First-principles data

Compound	Space group	System	Method	Result
TiMo	Cmmm, orthorhombic	-	r2SCAN meta-GGA	imaginary part of the interband dielectric function at 3 eV 18; imaginary part of the interband dielectric function at 5 eV 15
Sc4RuIn	C2/c, monoclinic	-	r2SCAN meta-GGA	volume 23 Å³ per atom
Ba2AlBiSb	Pmmn, orthorhombic	-	r²SCAN+rVV10	elastic stiffness constant C44 18.9 GPa; elastic stiffness constant C55 12.1 GPa; elastic stiffness constant C66 17.5 GPa
Ir4Zn2InSn	P4/mmm, tetragonal	-	r2SCAN meta-GGA	resistivity × MFP, worst axis 19.1 ×10⁻¹⁶ Ω m²
Ti2Pd3Sb	C2/m, monoclinic	121Sb Mössbauer effect	r2SCAN meta-GGA	Sb isomer shift δ (vs. InSb) 1.94 mm/s; e²qQ for Sb -9.80 mm/s; principal component of the electric field gradient at the antimony site 22.3 ×10²¹ V/m²; η_Q(Sb) 0.20
Y4GeTe3	Cmmm	-	r²SCAN+rVV10	plasma energy 3.49 eV; √⟨v_F²⟩ 5.91 ×10⁵ m/s; electrical resistivity times electron MFP 24.9 ×10⁻¹⁶ Ω m²; lowest Drude plasma frequency 3.43 eV; plasma frequency along the direction where it is highest 3.61 eV; ρλ product along the best axis 24.0 ×10⁻¹⁶ Ω m²
SrYPdSe3	Cmcm, orthorhombic	-	r2SCAN meta-GGA	density of states at the Fermi energy 0.64 per eV per atom
TiNbGe	P-62m	-	r2SCAN meta-GGA	free-carrier plasma energy without interband screening 2.03 eV; smallest principal value of unscreened ħω_p 1.72 eV; energy of the lowest plasmon mode 19.24 eV; −ε_1/ε_2 at 633 nm 0.15; α_s (opaque sample) 43 %; luminous transmittance of a 10 nm thick film 21 %
V3WMo8	Immm, orthorhombic	-	r2SCAN meta-GGA	plasma energy 6.75 eV; √⟨v_F²⟩ 7.23 ×10⁵ m/s; electrical resistivity times electron MFP 8.39 ×10⁻¹⁶ Ω m²; lowest Drude plasma frequency 6.64 eV; plasma frequency along the direction where it is highest 6.83 eV; ρλ product along the best axis 8.22 ×10⁻¹⁶ Ω m²
ordered RhGa0.5Al0.5	P4/mmm, tetragonal	-	r2SCAN meta-GGA	real part of the dielectric function at 633 nm 1.9; absorptive part ε_2 of the complex permittivity for 633 nm light 14
Ti3RhPdIn3	P-6, hexagonal	-	r2SCAN meta-GGA	principal component of the electric field gradient at the titanium site 2.92 ×10²¹ V/m²; η_Q(Ti) 0.12; Ti NQCC (absolute value) 17.4 MHz; frequency of the uppermost Ti NQR line 3.73 MHz; principal component of the electric field gradient at the rhodium site 6.86 ×10²¹ V/m²; η_Q(Rh) 0.00
Mg4PtAg	C2/m, monoclinic	-	r2SCAN meta-GGA	principal component of the electric field gradient at the silver site -1.30 ×10²¹ V/m²; η_Q(Ag) 0.48